r2SCAN+rVV10 run on bare MgO(100), Si atom (bonded to N and 3 C) of intact adsorbed SiMe3(NMe2), coverage 0.71 per nm² finished: d_Si-N = 1.78 Å, shortest Si–C bond length = 1.87 Å, longest Si–C bond length = 1.88 Å, vertical distance above the highest heavy atom of the adsorbate-free surface = 3.4 Å
r2SCAN+rVV10 run on gaseous (bis(trimethylsilyl)amido)diethylindium (InEt2(hmds)), Si atom (bonded to N and 3 C; one of 2 alike), molecule in isolation finished: d_Si-N = 1.71 Å, shortest Si–C bond length = 1.88 Å, longest Si–C bond length = 1.89 Å